We ran r2SCAN on the (001) surface of Sc2V3Si4 in P4_12_12, no. 92 (terminated by half a layer of V over Sc) and found that its surface relaxation Δz of the outer V atoms (relative to the slab center, outward positive) is -0.14 angstrom. When the (111) surface of BaSn2O3 in C2/c, no. 15 (terminated by Sn over Ba) is calculated with r2SCAN, the surface relaxation Δz of the outer Sn atoms (relative to the slab center, outward positive) is 0.00 angstrom. When the (010) surface of Ca2TiO4 in Pnma, no. 62 (terminated by half a layer of Ca over O) is calculated with r2SCAN, the surface relaxation Δz of the outer Ca atoms (relative to the slab center, outward positive) is -0.30 angstrom. When the (100) surface of V5As4 in I4/m (ending in As over V) is calculated with r2SCAN, the surface relaxation Δz of the outer As atoms (relative to the slab center, outward positive) is 0.06 angstrom. When the (110) surface of Ga2GeTe in I-42d, no. 122 (terminated by Ga over GeTe) is calculated with r²SCAN+rVV10, the surface relaxation Δz of the outer Ga atoms (relative to the slab center, outward positive) is -0.57 angstrom. When the (101) surface of Os2Al3 in I4/mmm (ending in half a plane of Al over Al and Os) is calculated with r2SCAN, the surface relaxation Δz of the outer Al atoms (relative to the slab center, outward positive) is -0.37 angstrom. We ran r2SCAN on the (10-11) surface of Ta4Nb3 in R-3m, no. 166 (terminated by half a layer of Nb over Nb and Ta) and found that its surface relaxation Δz of the outer Nb atoms (relative to the slab center, outward positive) is -0.35 angstrom. We ran r2SCAN on the (011) surface of Sn4(C2O4)(PO4)2 in P2_1/c, no. 14 (terminated by O over SnO, P and SnO) and found that its surface relaxation Δz of the outer O atoms (relative to the slab center, outward positive) is -0.46 angstrom. When the (0001) surface of 1T-niobium diselenide (terminated by Se over Nb) is calculated with r²SCAN+rVV10, the surface relaxation Δz of the outer Se atoms (relative to the slab center, outward positive) is 0.01 angstrom. We ran r²SCAN+rVV10 on the (001) surface of rhenium oxytetrafluoride in C2/c, no. 15 (terminated by O over F and ReF2) and found that its surface relaxation Δz of the outer O atoms (relative to the slab center, outward positive) is 0.08 angstrom. We ran r2SCAN on the (112) surface of LaZn2AlGe in P4/nmm (ending in ZnGe over La2Zn2Al2) and found that its surface relaxation Δz of the outer Ge atoms (relative to the slab center, outward positive) is -0.01 angstrom and its surface relaxation Δz of the outer Zn atoms (relative to the slab center, outward positive) is -0.21 angstrom. When the (001) surface of niobium oxyphosphate in P4/n, no. 85 (terminated by O (out of NbO) over Nb (out of NbO) and 4 O) is calculated with r2SCAN, the surface relaxation Δz of the outer O atoms (relative to the slab center, outward positive) is 0.14 angstrom. When the (001) surface of Zn4(P2S6)3 in C2/m, no. 12 (terminated by 3 S over 2 S) is calculated with r²SCAN+rVV10, the surface relaxation Δz of the outer S atoms (relative to the slab center, outward positive) is 0.05 angstrom. We ran r2SCAN on the (001) surface of NbRh in P4/mmm, no. 123 (terminated by half a layer of Rh over Nb) and found that its surface relaxation Δz of the outer Rh atoms (relative to the slab center, outward positive) is -0.20 angstrom. We ran r2SCAN on the (110) surface of BaSr3O4 in Pm-3m (ending in half a plane of Sr2O2 over BaSrO2) and found that its surface relaxation Δz of the outer Sr atoms (relative to the slab center, outward positive) is -0.31 angstrom and its surface relaxation Δz of the outer O atoms (relative to the slab center, outward positive) is -0.29 angstrom. When the (10-1) surface of La2MnVO6 in P2_1/c, no. 14 (terminated by O over O and O) is calculated with r²SCAN+U, the surface relaxation Δz of the outer O atoms (relative to the slab center, outward positive) is -0.25 angstrom.